r2SCAN on HSE06 geometries predicts that a pair made of an O self-interstitial and Hf-site Ti (O_i–Ti_Hf) in monoclinic HfO2 (charge -1, spin 1/2, about C1 symmetry, nucleus: Ti with 7 O at 1.86 to 2.52 Å, part of the defect, 3.61 Å from the atom with the most spin) (remark: transition-metal guests' couplings missed their lab check; this charge is never the stable one; in a test radical the isotropic part was over 25% off the all-electron value) has an isotropic ⁴⁷Ti hyperfine coupling a of -0.12 MHz and an axial ⁴⁷Ti hyperfine coupling b (A∥ = a + 2b) of -0.07 MHz.